When Be1 S2 Zn1 [P-4m2] is calculated with WC (remark: doubtful: it includes the strain energy of another functional's geometry), the energy of mixing from ZnS and BeS in the F-43m structure is 29.47 meV/atom.